Computed values

Crystal; Space group; Method; Absorptive part ε_2 of the interband dielectric function averaged from 800 to 2500 nm
Zr3Ir2PdZnGa2; Amm2, no. 38; r2SCAN meta-GGA; 33